Q: What does r²SCAN give for tetragonal YRu2GeSi (I4mm)?
A: The imaginary part of the interband dielectric function at 0.5 eV is 33, the imaginary part of the interband dielectric function at 0.75 eV is 33, the imaginary part of the interband dielectric function at 1 eV is 18, the imaginary part of the interband dielectric function at 1.25 eV is 14, the imaginary part of the interband dielectric function at 1.5 eV is 9.8 and the imaginary part of the interband dielectric function at 2 eV is 16.

Task: estimate the HSE result for tetragonal Sr2H2IBr (P4mm).
Answer: computed lowest direct bandgap 4.53 eV, computed band gap with SOC 4.34 eV and computed lowest direct energy gap with spin–orbit effects 4.41 eV